Ta2ZnAl (space group Amm2), +3% biaxial strain in the (001) plane by PET-MAD-S 1.6 (machine-learned potential) (remark: without LO-TO splitting) -> ω_max(Γ) 362 cm-1